First-principles data

- AgHgCdAlS4 (space group I-4): r²SCAN+rVV10 ΔHf -0.69 eV per atom
- PrGeH (space group Cmcm): r²SCAN shear modulus 47 GPa, elastic modulus 117 GPa